Simulation summary

We ran r²SCAN on a Zn atom (bonded to 4 O; 3.56 Å from the defect) at an O vacancy holding one H (charge +1; as H on metal; the missing O was bonded to 1 In and 2 Zn; nearest metals Zn at 2.0 Å, Zn at 2.2 Å, In at 2.5 Å, Zn at 3.0 Å and In at 3.1 Å) in amorphous In-Ga-Zn oxide (In:Ga:Zn = 2:1:3) (remark: such values missed their lab check; a learned potential made the glass) and found that its ⁶⁷Zn quadrupole coupling C_Q (eQV_zz/h) is 20.5 MHz and its quadrupolar asymmetry is 0.69.
We ran HSE06 on r2SCAN geometries on a Zn atom (bonded to 5 O at 2.01 to 2.28 Å) in amorphous multicomponent oxide with In, Ga and Zn cations in a mole ratio of 2:2:1 (melt-quench model no. 2, without defects) (remark: such values missed their lab check; a learned potential made the glass) and found that its ⁶⁷Zn quadrupole coupling C_Q (eQV_zz/h) is -14.9 MHz.
When a Zn atom (bonded to 4 O; 2.57 Å from the defect) at interstitial H (charge -1; as a hydroxyl; nearest metals Zn at 2.4 Å, Zn at 2.5 Å, Zn at 2.6 Å, In at 3.3 Å and Ga at 3.4 Å) in low-density amorphous structure of InGaZnO4 at 5.53 grams per cubic centimetre is calculated with LAK on r2SCAN geometries (remark: such values missed their lab check; a learned potential made the glass; it may ionize in a larger cell; metals trap two of the electrons, and in HSE06 such forms are almost never as stable as charge +1; includes a lasting rearrangement of the glass), the ⁶⁷Zn quadrupole coupling C_Q (eQV_zz/h) is -23.3 MHz.
We ran r²SCAN on a Zn atom (bonded to 4 O; 3.99 Å from the defect) at an O vacancy holding two H (charge 0; as two H on metals; the missing O was bonded to 1 In and 3 Zn; nearest metals Zn at 2.1 Å, Zn at 2.1 Å, Zn at 2.3 Å, In at 2.3 Å and Zn at 3.2 Å) in amorphous In-Zn oxide (In:Zn = 1:3) (remark: such values missed their lab check; a learned potential made the glass) and found that its ⁶⁷Zn quadrupole coupling C_Q (eQV_zz/h) is -16.9 MHz and its quadrupolar asymmetry is 0.78.
When a Zn atom (bonded to 4 O at 1.94 to 2.01 Å) in amorphous multicomponent oxide with In, Ga and Zn cations in a mole ratio of 5:1:3 (melt-quench model no. 4, without defects) is calculated with r²SCAN (remark: such values missed their lab check; a learned potential made the glass), the ⁶⁷Zn quadrupole coupling C_Q (eQV_zz/h) is 15.4 MHz and the quadrupolar asymmetry is 0.11.
We ran HSE06 on r2SCAN geometries on a Zn atom (with a share of the trapped electrons; neighbours O at 1.92, 1.96 and 2.31 Å; nearest metal Ga at 2.60 Å; 1.61 Å from the defect) at an O vacancy (charge 0; the missing O was bonded to 1 Ga and 2 Zn; nearest metals Ga at 1.6 Å, Zn at 1.6 Å, Zn at 1.7 Å, Zn at 3.2 Å and Ga at 3.3 Å) in amorphous gallium zinc oxide with an atomic Ga:Zn ratio of 1:5 (remark: such values missed their lab check; a learned potential made the glass) and found that its ⁶⁷Zn quadrupole coupling C_Q (eQV_zz/h) is 28.6 MHz and its quadrupolar asymmetry is 0.11.
When a Zn atom (bonded to 4 O; 3.78 Å from the defect) at an O vacancy (charge 0; the missing O was bonded to 1 In, 2 Ga and 1 Zn; nearest metals Ga at 1.6 Å, In at 1.7 Å, Ga at 2.1 Å, Zn at 2.5 Å and Zn at 3.6 Å) in amorphous In-Ga-Zn oxide (In:Ga:Zn = 1:2:1) is calculated with HSE06 on r2SCAN geometries (remark: such values missed their lab check; a learned potential made the glass), the ⁶⁷Zn quadrupole coupling C_Q (eQV_zz/h) is -23.6 MHz.
We ran HSE06 on r2SCAN geometries on a Zn atom (bonded to 3 O and 1 H; to 4 O without the defect; 1.75 Å from the defect) at an O vacancy holding one H (charge +1; as H on metal; the missing O was bonded to 2 Ga and 2 Zn; nearest metals Zn at 1.6 Å, Zn at 1.9 Å, Ga at 3.1 Å, Zn at 3.1 Å and Ga at 3.2 Å) in amorphous gallium zinc oxide with an atomic Ga:Zn ratio of 1:1 (remark: such values missed their lab check; a learned potential made the glass; includes a lasting rearrangement of the glass) and found that its ⁶⁷Zn quadrupole coupling C_Q (eQV_zz/h) is 8.3 MHz.
We ran HSE06 on r2SCAN geometries on a Zn atom (bonded to 3 O; to 4 O without the defect; 2.38 Å from the defect) at an O vacancy holding two H (charge +2; as one H on metal and a hydroxyl; the missing O was bonded to 1 In and 3 Zn; nearest metals Zn at 1.9 Å, Zn at 2.0 Å, Zn at 2.4 Å, In at 2.6 Å and Ga at 3.1 Å) in amorphous multicomponent oxide with In, Ga and Zn cations in a mole ratio of 1:1:4 (remark: such values missed their lab check; a learned potential made the glass) and found that its ⁶⁷Zn quadrupole coupling C_Q (eQV_zz/h) is 47.8 MHz.
When a Zn atom (bonded to 4 O at 1.93 to 2.11 Å) (the higher in coupling of 2 such) in amorphous In-Ga-Zn oxide (In:Ga:Zn = 1:1:2) (defect-free, quenched sample 4) is calculated with LAK on r2SCAN geometries (remark: such values missed their lab check; a learned potential made the glass; the sign means little, as η is near 1), the ⁶⁷Zn quadrupole coupling C_Q (eQV_zz/h) is 18.6 MHz.
When a Zn atom (bonded to 4 O; 3.53 Å from the defect) at an O vacancy holding two H (charge +2; as one H on metal and a hydroxyl; the missing O was bonded to 3 In and 1 Zn; nearest metals In at 2.0 Å, Zn at 2.1 Å, In at 2.3 Å, In at 2.7 Å and Ga at 3.1 Å) in amorphous multicomponent oxide with In, Ga and Zn cations in a mole ratio of 4:2:3 is calculated with LAK on r2SCAN geometries (remark: such values missed their lab check; a learned potential made the glass), the ⁶⁷Zn quadrupole coupling C_Q (eQV_zz/h) is 16.7 MHz.
When a Zn atom (bonded to 4 O; 3.44 Å from the defect) at interstitial H (charge -1; as H on metal; nearest metals Zn at 1.7 Å, In at 2.0 Å, In at 2.8 Å, In at 3.0 Å and Zn at 3.1 Å) in amorphous In-Ga-Zn oxide (In:Ga:Zn = 5:1:6) is calculated with HSE06 on r2SCAN geometries (remark: such values missed their lab check; a learned potential made the glass; usually not the lowest form at this charge), the ⁶⁷Zn quadrupole coupling C_Q (eQV_zz/h) is 17.5 MHz.
We ran r²SCAN on a Zn atom (bonded to 4 O; 3.10 Å from the defect) at an O vacancy holding two H (charge +2; as one H on metal and a hydroxyl; the missing O was bonded to 1 Ga and 3 Zn; nearest metals Ga at 1.8 Å, Zn at 2.1 Å, Zn at 2.3 Å, Zn at 2.8 Å and Zn at 3.3 Å) in amorphous multicomponent oxide with In, Ga and Zn cations in a mole ratio of 1:3:6 (remark: such values missed their lab check; a learned potential made the glass; the structure isn't a minimum in HSE06) and found that its ⁶⁷Zn quadrupole coupling C_Q (eQV_zz/h) is 32.9 MHz and its quadrupolar asymmetry is 0.72.
When a Zn atom (bonded to 4 O at 1.94 to 2.00 Å) in amorphous multicomponent oxide with In, Ga and Zn cations in a mole ratio of 3:1:2 (melt-quench model no. 4, without defects) is calculated with HSE06 on r2SCAN geometries (remark: such values missed their lab check; a learned potential made the glass), the ⁶⁷Zn quadrupole coupling C_Q (eQV_zz/h) is 21.8 MHz.
When a Zn atom (bonded to 4 O; 3.43 Å from the defect) at an O vacancy holding one H (charge -1; as H on metal; the missing O was bonded to 3 In and 1 Zn; nearest metals Zn at 1.8 Å, In at 2.2 Å, In at 2.7 Å, In at 2.8 Å and In at 3.4 Å) in amorphous multicomponent oxide with In, Ga and Zn cations in a mole ratio of 2:1:1 is calculated with HSE06 on r2SCAN geometries (remark: such values missed their lab check; a learned potential made the glass; it may ionize in a larger cell; metals trap two of the electrons, and in HSE06 such forms are almost never as stable as charge +1), the ⁶⁷Zn quadrupole coupling C_Q (eQV_zz/h) is 25.4 MHz.
When a Zn atom (bonded to 4 O; 3.99 Å from the defect) at an O vacancy (charge 0; the missing O was bonded to 1 Ga and 3 Zn; nearest metals Zn at 1.5 Å, Ga at 1.7 Å, Zn at 2.0 Å, Zn at 3.1 Å and Zn at 3.2 Å) in amorphous Ga-Zn oxide (Ga:Zn = 1:2) is calculated with HSE06 on r2SCAN geometries (remark: such values missed their lab check; a learned potential made the glass), the ⁶⁷Zn quadrupole coupling C_Q (eQV_zz/h) is -34.6 MHz.
When a Zn atom (bonded to 4 O at 1.92 to 1.98 Å) in amorphous indium zinc oxide with an atomic In:Zn ratio of 1:5 (melt-quench model no. 1, without defects) is calculated with LAK on r2SCAN geometries (remark: such values missed their lab check; a learned potential made the glass), the ⁶⁷Zn quadrupole coupling C_Q (eQV_zz/h) is 17.2 MHz.
When a Zn atom (bonded to 4 O; 2.60 Å from the defect) at interstitial H (charge -1; as a hydroxyl; nearest metals In at 2.6 Å, Zn at 2.6 Å, In at 2.6 Å, Zn at 2.7 Å and In at 2.9 Å) in amorphous indium zinc oxide with an atomic In:Zn ratio of 1:1 is calculated with HSE06 on r2SCAN geometries (remark: such values missed their lab check; a learned potential made the glass; it may ionize in a larger cell; metals trap two of the electrons, and in HSE06 such forms are almost never as stable as charge +1), the ⁶⁷Zn quadrupole coupling C_Q (eQV_zz/h) is 14.6 MHz.
We ran LAK on r2SCAN geometries on a Zn atom (bonded to 4 O; 3.68 Å from the defect) at an O vacancy (charge 0; the missing O was bonded to 1 In, 1 Ga and 2 Zn; nearest metals Zn at 1.5 Å, Ga at 1.7 Å, In at 1.9 Å, Zn at 2.6 Å and Zn at 3.6 Å) in amorphous In-Ga-Zn oxide (In:Ga:Zn = 2:1:2) (remark: such values missed their lab check; a learned potential made the glass; the sign means little, as η is near 1) and found that its ⁶⁷Zn quadrupole coupling C_Q (eQV_zz/h) is 29.1 MHz.